DFT results

CuFCl (space group F-43m) by PBE → atomic volume 15 Å³/atom